Simulation summary

We ran r²SCAN on manganese replacing indium (Mn_In) in indium vanadate-V (1 in 4) and found that its net magnetic moment of the simulation cell (spin only) is 4 μ_B and its maximum spin magnetic moment on a single atom is 3.414 μ_B. We ran PET-OMat-S (machine-learned potential) on lutetium replacing scandium (Lu_Sc) (next to 8 Sc and 4 Zr) in ZrSc4Mg (space group No. 123) (1 in 16) and found that its energy of substitution is 0.09 eV. When a two-dimensional (2D) nanosheet of PtSSe (space group No. 8) (2 layers) is calculated with HSE06+D3, the calculated lowest direct bandgap is 1.504 eV. When Rh2RuZr3 (space group No. 164) is calculated with r²SCAN, the DOS within ~0.4 eV of EF is 0.840 states/eV per atom. When the (100) surface of Pt4Pd3 (space group Immm) (6.9 Å film) is calculated with DFT-LDA, the DOS within ~0.2 eV of EF is 1.923 states/eV per atom. We ran HSE on a neutral Y-on-Mn antisite in YMn2Ge2 (space group I4/mmm) (25-atom cell) and found that its DOS within ~0.4 eV of EF is 0.277 states/eV per atom, its spin polarisation of the electronic states near the Fermi level is -26.37 %, its net magnetic moment of the simulation cell (spin only) is 34.5 μ_B and its maximum spin magnetic moment on a single atom is 4.041 μ_B. We ran GGA-PBEsol on a neutral vacant barium site (Va_Ba) (9-fold site) in IrBa8O2 (space group No. 2) (33-atom cell) (remark: doubtful: the average over energy may be far from the value at the Fermi level itself, and can even change the other way) and found that its DOS within ~0.4 eV of EF is 0.882 states/eV per atom. When Hf2SSe3 (space group No. 11) is calculated with GLLB-SC (remark: doubtful), the electron effective mass is 0.56 mₑ. We ran GGA-PBEsol on Ti2WSiC4 (space group No. 156) and found that its C33 is 294.1 GPa, its C44 is 43.75 GPa, its Poisson's ratio from the Hill-averaged bulk and shear moduli is 0.366, its polycrystalline longitudinal elastic wave velocity vl is 6.772 km/s, its transverse acoustic velocity vT in polycrystalline form is 3.117 km/s and its Debye temperature from elastic constants is 454.6 K. When carbon replacing nitrogen (C_N) in GaHf3N2 (space group No. 194) (1 in 16) is calculated with r²SCAN, the a-axis lattice constant is 3.191 Å, the lattice parameter c is 19.23 Å, the ⟨d⟩ from the doped site to its 6 NNs is 2.251 Å and the lattice volume change on a per-atom basis is 0.346 %. When a (110) film of Ca5PdAu4 (about 8 Å thick, with Ag for the outermost Au) is calculated with r²SCAN, the calculated energy gap is 0.00 eV. When a neutral vacant gallium site (Va_Ga) in Al4GaInSb6 (space group No. 6) (48-atom cell, from the pure elements) is calculated with r²SCAN (remark: doubtful), the formation energy is 2.49 eV. When the (0001) surface plane of CoIr2Ti4 (space group No. 166) (13.8 Å film) is calculated with HISS, the calculated energy gap is 0.00 eV. When the (11-20) surface plane of Bi2AlGa (space group No. 160) (4.5 Å film) is calculated with N12 (remark: doubtful: it includes the strain energy of another functional's geometry), the E_surf is 0.28 J/m². We ran r²SCAN on hafnium replacing aluminum (Hf_Al) (site 2 of 3) in Al6Fe (space group No. 63) (1 in 24) and found that its energy of substitution is -0.24 eV. We ran HSE on a neutral vacant iridium site (Va_Ir) (site 1 of 3) in SnGa3Ir4Ca2 (space group No. 115) (30-atom cell, from the pure elements) (remark: doubtful: it includes the strain energy of another functional's geometry) and found that its formation energy is 1.31 eV. We ran HSE12 on CoAuF6 (space group No. 2) and found that its maximum spin magnetic moment on a single atom is 3.298 μ_B. We ran GGA-PBEsol on the (11-20) surface plane of Y5N (space group No. 166) (3.5 Å film) and found that its WF is 2.96 eV. When Cs6AgAuO2 (space group P-6m2) is calculated with GGA-PBEsol, the compression modulus is 9 GPa. When the (001) surface plane of gadolinium scandate (space group No. 11) (12.0 Å film) is calculated with HSE, the electron affinity is 1.59 eV. When YScCS (space group P63mc) is calculated with HSE, the cell volume per atom is 17.1 Å3/atom. When zirconium replacing gadolinium (Zr_Gd) in gadolinium vanadate (space group No. 141) (1 in 6) is calculated with vdW-DF2 (remark: doubtful), the net magnetic moment of the simulation cell (spin only) is 34.81 μ_B and the maximum spin magnetic moment on a single atom is 6.752 μ_B. When a (110) film of YPd2Sn (about 7 Å thick, with Ni for the outermost Pd) is calculated with TASK, the calculated energy gap is 0.00 eV. We ran HSE on Y2Ba2Ge2O (space group No. 139) (remark: doubtful: it includes the strain energy of another functional's geometry) and found that its heat of formation is -1.51 eV per atom.